fluorinated silicate glass (SiOF) containing 7 at.% F (Si36F8O68 cell), reaction Si-O + HF → Si-F + H-O of one molecule with one Si-O bond, for one 1.63 Å Si–O bond chosen for its low-energy transition state, attacked Si coordinated by 4 O, leaving O by 2 Si, Si–O–Si angle 132° by PBE0-D3(BJ) on r²SCAN+rVV10 geometries (remark: not checked against measurements; the glass is a bond-switching model) → energy of the pre-reaction complex relative to the gas-phase molecule and the bare glass -0.41 eV
4H-silicon carbide, Na on the Si site (NaSi), 1×10²⁰ cm⁻³ neutral defects on silicon k sites in 4H, 3 unpaired spins each by PBEsol (partly with r²SCAN force constants) + T-matrix and Boltzmann transport (remark: the same calculation in r2SCAN missed its lab check; leaves out scattering by the defect's spin or reorientation; the change in the bonds probably reaches beyond the atoms calculated; from a small supercell, whose images affect the defect strongly) → average defect scattering rate of 2 THz phonons from the force-constant difference alone 0.88 ns⁻¹, average defect scattering rate of 3 THz phonons from the force-constant difference alone 6.5 ns⁻¹, average defect scattering rate of 4 THz phonons from the force-constant difference alone 84 ns⁻¹, average defect scattering rate of 6 THz phonons from the force-constant difference alone 94 ns⁻¹, average defect scattering rate of 8 THz phonons from the force-constant difference alone 130 ns⁻¹, average defect scattering rate of 12 THz phonons from the force-constant difference alone 130 ns⁻¹
La4Rh3 in I-43d, r2SCAN structure by LAK → Sharvin conductance per unit area through the (001) plane 0.280 ×10¹⁵ S/m², Sharvin conductance per unit area through the (110) plane 0.283 ×10¹⁵ S/m², Sharvin conductance per unit area through the (111) plane 0.277 ×10¹⁵ S/m²
a-InGaZnO4 (cooling rate 3 K/ps), In atom (neighbours O at 2.06, 2.09, 2.22, 2.23, 2.26 and 2.26 Å; nearest metal Ga at 3.02 Å; 2.8 Å from the defect) at interstitial H (charge +1; as a hydroxyl; nearest metals Ga at 2.5 Å, Zn at 2.7 Å, Zn at 2.7 Å, In at 2.8 Å and Zn at 2.8 Å) by HSE06 ΔSCF on r²SCAN geometries (remark: not checked against measurements; a learned potential made the glass; without the cell's charged background, about 0.2 eV higher per unit of positive charge) → In 3d chemical shift in binding energy, referenced to the average of all In sites in the defect-free film 0.05 eV
Sr in place of Hf paired with a vacancy of O at the 180° domain wall on (010) in polar orthorhombic (Pca21) HfO2, with the tetragonal pattern kept and the polar layers in register, charge 0, defect at (0, 0, 0) and (0.25, -0.25, 0.25) of the non-polar parent's cell, 3-fold O site, one defect per 53 Å² of wall by LDA on r²SCAN+rVV10 geometries (remark: not checked against measurements; the defect partly reverses its neighbours; the defect changes its form as the wall passes) → unsigned energy difference of the defect between the two domains 0.968 eV
gas-phase dissociative ionization e⁻ + Ni(dmap)2 → Ni(dmap)⁺ + dmap + 2 e⁻, dmap: 1-dimethylamino-2-propoxo by ωB97M-V//ωB97X-D3(BJ) (remark: not checked against measurements) → 0 K thermochemical limit for the reaction 10.93 eV
an isolated pair of neutral Ca and Lu atoms, lowest electronic state found, relative to the separate atoms by scalar-relativistic r²SCAN (remark: not checked against measurements) → interaction energy ΔE_int at 2.2 Å 1.468 eV, interaction energy ΔE_int at 2.4 Å 0.493 eV, interaction energy ΔE_int at 2.6 Å -0.106 eV, interaction energy ΔE_int at 2.8 Å -0.430 eV
yttrium cobalt silicide (YCoSi2) in Cmcm, No. 63, structure optimized with r2SCAN, axes chosen so that b > a > c by HSE06 + Boltzmann transport with a constant mean free path (remark: the same calculation in r2SCAN missed its lab check; so anisotropic that a polycrystal's value can lie far from the mean) → weak-field ordinary Hall coefficient at 295 K with the magnetic field along the a axis 1.63 ×10⁻¹⁰ m³/C, ordinary Hall coefficient R0 at 295 K in a weak field parallel to b (negative for electron-like carriers) 0.851 ×10⁻¹⁰ m³/C, normal Hall coefficient at 295 K in a weak magnetic field parallel to c (negative for n-type conduction) 1.70 ×10⁻¹⁰ m³/C, ordinary ⟨RH⟩ (295 K, B → 0, orientation average) 1.39 ×10⁻¹⁰ m³/C
one Al atom on a free-standing 1H-WSe2 monolayer with a top-bottom Se vacancy pair at the closest possible separation, relaxed adsorption geometry by r²SCAN+rVV10 (remark: this method missed its lab check) → out-of-plane distance from the center plane of the sheet 2.08 Å
Mo-substituted orthorhombic Pca2_1 ZrO2 (Mo on 12.5% of cation sites) compensated by vacancies on 6.25% of cation sites, zero stress, one Zr26Mo4O64 special quasirandom structure (SQS) by r²SCAN+rVV10 → density ρ 5.766 g cm⁻³, effective polar phonon frequency 275 1/cm
fluorine adatom on a single layer of GaSe in vacuum, with no substrate by HSE06 (remark: the same atoms are lower as another defect; such sites, shapes and spins missed their lab check) → F height above the top atomic layer in charge state 0 2.25 Å, Bader charge on F (q = 0) -0.75 e, total spin moment, charge state -1 0.0 μ_B, nearest-neighbor F–Ga distance in charge state -1 1.79 Å, F height above the top atomic layer in charge state -1 2.18 Å, Bader charge on F (q = -1) -0.77 e
In-Zn-O in the amorphous phase (In:Zn at. ratio 2:1), O atom (bonded to 3 In; 3.34 Å from the defect) at an O vacancy (charge 0; the missing O was bonded to 3 In; nearest metals In at 1.7 Å, In at 1.8 Å, In at 2.8 Å, In at 3.3 Å and In at 3.7 Å) by HSE06 on r²SCAN geometries (remark: such values missed their lab check; a learned potential made the glass) → ¹⁷O quadrupole coupling C_Q (eQV_zz/h) 4.98 MHz